Formula  Case  Theory  Remark  Result
layered Al-doped Pca2₁ HfO2, Al on 6.25% of cation sites filling adjacent cation planes ⊥ b in turn, with compensating vacancies on 1.56% of O sites  homogeneous switching, Pca2_1 → Pbcm → Pca2_1 with O crossing the cation planes, stress-free Hf30Al2O63 cell  r²SCAN+rVV10  not checked against measurements  switching barrier 175.1 meV per formula unit; energy of the reversed state relative to the start, with the dopants left in place 0.0 meV per formula unit; spontaneous polarization (half the charge switched along c) 74.4 μC/cm²
HfO2, polar orthorhombic phase (Pca21)  (001) layer, +3% biaxial strain, lowest polarization-inversion path found with no constraint on the path, 32 formula units  r²SCAN  not checked against measurements; the path passes a structure below both polar states; its saddle is one of uniform reversal  switching barrier 2.5 meV per formula unit
Hf0.5Zr0.5O2:Al (Pca2₁, 6.25% cation-site substitution, 1.56% of O sites vacant for charge balance)  Hf15Zr15Al2O63 SQS (one configuration), (001) film strained biaxially by 0%, collective polarization reversal, anions crossing the cation planes, Pbcm-mediated  r²SCAN  not checked against measurements  switching barrier 160.8 meV per formula unit; energy of the reversed state relative to the start, with the dopants left in place 12.2 meV per formula unit; spontaneous polarization (half the charge switched along c) 74.1 μC/cm²
wurtzite GaN with Y on 16.7% of the cation sites  stress-free, one quasi-random Ga40Y8N48 cell, uniform polarization reversal through the layered hexagonal structure  r²SCAN+rVV10  not checked against measurements  switching barrier 358.6 meV per formula unit; energy of the reversed state relative to the start, with the dopants left in place 2.9 meV per formula unit